{"formula": "SiH₂I₂* dissociation to SiHI₂* + H* on the (110) face of Si-terminated Mo₃Si carrying 3.7 PF₃ per nm²", "case": "1.35 nm² cell", "xc": "rev-vdW-DF2", "remark": "the layer rearranges into a higher form than its reference, and a lower one may exist; the saddle is mainly another motion than the bond's breaking", "Si-H separation at the saddle point for the dissociating bond [Å]": 1.69, "ν_imag of the transition state (magnitude, slab frozen) [cm^-1]": 21, "net Bader charge of the adsorbate at the transition state [e]": -0.31, "ΔE_ZPE‡ for the forward reaction [eV]": -0.01}
{"formula": "the reaction SiH2Cl2* → SiHCl2* + H* on Si-terminated C54-TiSi2(111) precovered with 4.4 CH3CH(CH3)O per nm²", "case": "1.36 nm² cell", "xc": "rev-vdW-DF2", "remark": "the layer has a lower arrangement that the search missed; the surface itself rearranges; counts from the reactant's rearranged layer; the top may be too high, as its layer is in a higher form than the reactant's; the search may have missed a lower arrangement of the layer; getting through the layer probably has a higher barrier", "Si-H separation at the saddle point for the dissociating bond [Å]": 1.91, "ν_imag of the transition state (magnitude, slab frozen) [cm^-1]": 272, "net Bader charge of the adsorbate at the transition state [e]": -0.91, "ΔE_ZPE‡ for the forward reaction [eV]": -0.10}
{"formula": "the reaction SiH3CH3* → SiH2CH3* + H* on Si-terminated CoSi2(111) precovered with 1.3 iPr-amd per nm²", "case": "1.49 nm² cell, iPr-amd: N,N'-diisopropylacetamidinate", "xc": "rev-vdW-DF2", "Si-H separation at the saddle point for the dissociating bond [Å]": 1.57, "ν_imag of the transition state (magnitude, slab frozen) [cm^-1]": 106, "net Bader charge of the adsorbate at the transition state [e]": -0.03, "ΔE_ZPE‡ for the forward reaction [eV]": -0.04}
{"formula": "reaction SiH₄* + F* → SiH₃* + HF* on Si-terminated tetragonal WSi₂(112) precovered with 16.9 F per nm²", "case": "1.24 nm² cell", "xc": "rev-vdW-DF2", "remark": "the layer has a lower arrangement that the search missed; the surface itself rearranges; the layer rearranges into a higher form than its reference, and a lower one may exist; may include a further rebuilding of the surface", "Si-H separation at the saddle point for the dissociating bond [Å]": 1.95, "transition-state H–F distance for the bond being formed [Å]": 1.19, "ν_imag of the transition state (magnitude, slab frozen) [cm^-1]": 946, "net Bader charge of the adsorbate at the transition state [e]": -0.20, "ΔE_ZPE‡ for the forward reaction [eV]": -0.08}